Computed values

Zr4TiIn5 (#123) was studied in r2SCAN, where its Zr 4d orbital occupancy per atom equals 3.1, its barycentre of the filled part of the Zr 4d band referenced to the Fermi energy equals -1.59 eV, its Ti 3d orbital occupancy per atom equals 2.9, its barycentre of the filled part of the Ti 3d band referenced to the Fermi energy equals -1.62 eV, its In 5s orbital occupancy per atom equals 1.1 and its barycentre of the filled part of the In 5s band referenced to the Fermi energy equals -6.22 eV.
Within r2SCAN, La3Pt3Ge (#12) is found to have a Ge 4s orbital occupancy per atom of 1.4, a barycentre of the filled part of the Ge 4s band referenced to the Fermi energy of -8.71 eV, a Ge 4p orbital occupancy per atom of 2.8 and a barycentre of the filled part of the Ge 4p band referenced to the Fermi energy of -3.08 eV.
Within r2SCAN+rVV10, Cs6I3Cl2F (C2/m) is found to have a F 2p orbital occupancy per atom of 5.9 and a F 2p-band center vs. VBM (occupied states) of -1.79 eV.
Within r2SCAN+rVV10, Bi3ScS6 (#11) is found to have a Bi 6s orbital occupancy per atom of 1.9, a Bi 6s-band center vs. VBM (occupied states) of -10.32 eV, a Bi 6p orbital occupancy per atom of 2.2, a Sc 3d orbital occupancy per atom of 1.5, a S 3p orbital occupancy per atom of 4.7 and a S 3p-band center vs. VBM (occupied states) of -2.64 eV.
SrRuRhB2 (#119) was studied in r2SCAN, where its Ru 4d orbital occupancy per atom equals 7.4, its barycentre of the filled part of the Ru 4d band referenced to the Fermi energy equals -2.86 eV, its Rh 4d orbital occupancy per atom equals 8.2, its barycentre of the filled part of the Rh 4d band referenced to the Fermi energy equals -3.43 eV, its B 2p orbital occupancy per atom equals 2.4 and its barycentre of the filled part of the B 2p band referenced to the Fermi energy equals -3.63 eV.
Within r2SCAN, Nb2CrRu (P4/mmm) is found to have a Nb 4d orbital occupancy per atom of 4.1, a barycentre of the filled part of the Nb 4d band referenced to the Fermi energy of -2.84 eV, a Cr 3d orbital occupancy per atom of 5.2, a barycentre of the filled part of the Cr 3d band referenced to the Fermi energy of -1.72 eV, a Ru 4d orbital occupancy per atom of 7.3 and a barycentre of the filled part of the Ru 4d band referenced to the Fermi energy of -3.25 eV.
Within r2SCAN+rVV10, BaSr2Au (Cmcm) is found to have a Ba 5p orbital occupancy per atom of 6.0, a barycentre of the filled part of the Ba 5p band referenced to the Fermi energy of -14.52 eV, an Au 5d orbital occupancy per atom of 9.8 and a barycentre of the filled part of the Au 5d band referenced to the Fermi energy of -4.75 eV.
Within r2SCAN, Y2RuPt3Ga4 (#115) is found to have a Ga 4s orbital occupancy per atom of 1.1, a barycentre of the filled part of the Ga 4s band referenced to the Fermi energy of -7.14 eV, a Ga 4p orbital occupancy per atom of 2.2 and a barycentre of the filled part of the Ga 4p band referenced to the Fermi energy of -3.47 eV.
C7H11N3O3 (#2) was studied in r2SCAN+rVV10, where its N 2p orbital occupancy per atom equals 2.8 and its N 2p-band center vs. VBM (occupied states) equals -5.27 eV.
La2Zn4In3Ga (#115) was studied in r2SCAN, where its In 5s orbital occupancy per atom equals 1.3, its barycentre of the filled part of the In 5s band referenced to the Fermi energy equals -5.92 eV, its In 5p orbital occupancy per atom equals 2.8, its barycentre of the filled part of the In 5p band referenced to the Fermi energy equals -2.52 eV, its Ga 4s orbital occupancy per atom equals 1.3 and its barycentre of the filled part of the Ga 4s band referenced to the Fermi energy equals -6.16 eV.
Within r2SCAN+U, MnRhTeO6 (#163) is found to have a Mn 3d orbital occupancy per atom of 5.0, a barycentre of the filled part of the Mn 3d band referenced to the Fermi energy of -2.96 eV, a Rh 4d orbital occupancy per atom of 7.0, a barycentre of the filled part of the Rh 4d band referenced to the Fermi energy of -2.99 eV, a Te 5s orbital occupancy per atom of 0.8 and a barycentre of the filled part of the Te 5s band referenced to the Fermi energy of -10.39 eV.
Within r2SCAN, Tb2Ni2Sn (#71) is found to have a Sn 5p orbital occupancy per atom of 3.2 and a barycentre of the filled part of the Sn 5p band referenced to the Fermi energy of -2.90 eV.
Within r2SCAN, Mg4SnSb (P4/mmm) is found to have a Sn 5s orbital occupancy per atom of 1.7, a barycentre of the filled part of the Sn 5s band referenced to the Fermi energy of -8.82 eV, a Sn 5p orbital occupancy per atom of 4.6, a barycentre of the filled part of the Sn 5p band referenced to the Fermi energy of -3.36 eV, a Sb 5s orbital occupancy per atom of 1.8 and a barycentre of the filled part of the Sb 5s band referenced to the Fermi energy of -10.93 eV.
MgPd6Ga5 (#65) was studied in r2SCAN, where its Pd 4d orbital occupancy per atom equals 9.4, its barycentre of the filled part of the Pd 4d band referenced to the Fermi energy equals -3.67 eV, its Ga 4s orbital occupancy per atom equals 1.1, its barycentre of the filled part of the Ga 4s band referenced to the Fermi energy equals -7.61 eV, its Ga 4p orbital occupancy per atom equals 2.2 and its barycentre of the filled part of the Ga 4p band referenced to the Fermi energy equals -4.09 eV.
Y6NiBr10 (P-1) was studied in r2SCAN+rVV10, where its Y 4d orbital occupancy per atom equals 1.9, its Y 4d-band center vs. VBM (occupied states) equals -2.85 eV, its Ni 3d orbital occupancy per atom equals 8.6, its Ni 3d-band center vs. VBM (occupied states) equals -2.41 eV, its Br 4p orbital occupancy per atom equals 5.4 and its Br 4p-band center vs. VBM (occupied states) equals -4.99 eV.
ScPt2ZnGa2 (#164) was studied in r2SCAN, where its Sc 3d orbital occupancy per atom equals 1.9, its barycentre of the filled part of the Sc 3d band referenced to the Fermi energy equals -2.60 eV, its Pt 5d orbital occupancy per atom equals 9.0, its barycentre of the filled part of the Pt 5d band referenced to the Fermi energy equals -3.85 eV, its Zn 3d orbital occupancy per atom equals 10 and its barycentre of the filled part of the Zn 3d band referenced to the Fermi energy equals -7.83 eV.
Within r2SCAN, BaHo2PdO5 (#127) is found to have an O 2p orbital occupancy per atom of 5.0 and an O 2p-band center vs. VBM (occupied states) of -2.62 eV.
Within r2SCAN+rVV10, FrCe2CuSe4 (Cmcm) is found to have a Ce 5d orbital occupancy per atom of 1.8, a Ce 4f orbital occupancy per atom of 1.3, a Ce 4f-band center vs. VBM (occupied states) of -0.20 eV, a Cu 3d orbital occupancy per atom of 9.8, a Cu 3d-band center vs. VBM (occupied states) of -2.16 eV and a Se 4p orbital occupancy per atom of 4.7.
Within r2SCAN+U, MnSn2F11 (#5) is found to have a F 2p orbital occupancy per atom of 5.6 and a F 2p-band center vs. VBM (occupied states) of -2.85 eV.
Within r2SCAN+rVV10, K5AuSb2 (R-3m) is found to have a Sb 5p orbital occupancy per atom of 4.6 and a Sb 5p-band center vs. VBM (occupied states) of -0.94 eV.
Within r2SCAN, ScFeIn2 (#63) is found to have an In 5p orbital occupancy per atom of 2.5 and a barycentre of the filled part of the In 5p band referenced to the Fermi energy of -3.02 eV.
Ba3MnNb2O9 (barium manganese niobate) (#164) was studied in r2SCAN+U, where its O 2p orbital occupancy per atom equals 5.1 and its O 2p-band center vs. VBM (occupied states) equals -3.24 eV.
SrAu6Ge (#166) was studied in r2SCAN, where its Au 5d orbital occupancy per atom equals 9.7, its barycentre of the filled part of the Au 5d band referenced to the Fermi energy equals -4.34 eV, its Ge 4s orbital occupancy per atom equals 1.6, its barycentre of the filled part of the Ge 4s band referenced to the Fermi energy equals -9.10 eV, its Ge 4p orbital occupancy per atom equals 3.1 and its barycentre of the filled part of the Ge 4p band referenced to the Fermi energy equals -3.98 eV.
SrVN2 (#14) was studied in r2SCAN, where its V 3d orbital occupancy per atom equals 3.4, its V 3d-band center vs. VBM (occupied states) equals -3.72 eV, its N 2p orbital occupancy per atom equals 4.3 and its N 2p-band center vs. VBM (occupied states) equals -4.08 eV.